* Cs2LiScCl6 in Fm-3m: DFT-LDA calculated energy band gap 3.6 eV